Calculations on hexagonal Lu2Sn (P6_3/mmc) with DFT-HSE06 yield a formation energy of -0.5 eV per atom.